With r²SCAN on HSE06 geometries, we obtain for an yttrium atom occupying an aluminum lattice site complexed with a chlorine atom occupying an oxygen lattice site in alpha-alumina (R-3c) (charge +2, spin 1/2, about C1 symmetry, nucleus: Al with 5 O at 1.78 to 2.02 Å, 2.37 Å from the atom with the most spin) (remark: the isotropic part lacks core polarization) an isotropic ²⁷Al hyperfine coupling a of -12.2 MHz and an axial ²⁷Al hyperfine coupling b (A∥ = a + 2b) of 0.44 MHz.
With DD-PBE0 on HSE06 geometries, we obtain for a germanium atom occupying an aluminum lattice site complexed with a germanium atom occupying an aluminum lattice site in wurtzite aluminum nitride (P63mc) (charge -1, spin 1/2, about Cs symmetry, nucleus: Al with 4 N at 1.82 to 1.90 Å, 4.42 Å from the atom with the most spin, mean of 2 alike) (remark: this charge is never the stable one; the isotropic part lacks core polarization) an isotropic ²⁷Al hyperfine coupling a of 6.40 MHz and an axial ²⁷Al hyperfine coupling b (A∥ = a + 2b) of 0.18 MHz.